Calculated properties

| Crystal | Space group | Method | Result |
|---|---|---|---|
| Rb2SnZn2Te4 | C2/m | PET-MAD-S 1.6 (machine-learned potential) | Hill shear modulus 12.94 GPa; Young's modulus (Voigt–Reuss–Hill average) 32.16 GPa; Poisson's ratio (Hill) 0.243; longitudinal wave velocity of the polycrystalline aggregate 2.755 km s⁻¹; shear sound speed (polycrystalline) 1.606 km s⁻¹; Debye temperature from elastic constants 163.3 K |
| PtAuSn$_{4}$ | P4/mmm | PBEsol | room-temperature resistivity 21 μΩ cm |